[HSE06-D3(BJ)//r2SCAN+rVV10] a-SiO2 with 4.1 OH/nm², etch step (*O)2SiF2 + H2O(g) → (*O)SiF2(OH) + *OH (H2O breaking the Si-O back bond; once the site has reacted with 1 HF), initial bond lengths at one Si site: Si–F 1.57 and 1.58 Å, Si–O 1.59 and 1.61 Å, cell area 1.45 nm² (remark: r2SCAN+rVV10 missed its lab check on barriers; one patch of a glass that a learned potential made; one site of one small amorphous model; the surface is metastable, as it has a lower form): activation energy from the adsorbed state = 1.32 eV, transition-state energy vs. reactants at infinite separation = 0.62 eV, barrier height for the reverse reaction = 0.73 eV
[ωB97M-V//r2SCAN+rVV10 with a CCSD(T) cluster correction] (111) surface of silicon with one H atop every top-layer Si atom, etch step (*Si)3SiF + HF(g) + HF(g) → (*Si)2SiF2 + *SiH + HF(g) (HF breaking the Si-Si back bond, with a second HF as the proton's relay), 1.15 nm² slab cell (remark: r2SCAN+rVV10 missed its lab check on barriers): activation energy from the adsorbed state = 2.26 eV, transition-state energy vs. reactants at infinite separation = 1.64 eV, reverse barrier from the adsorbed products = 2.40 eV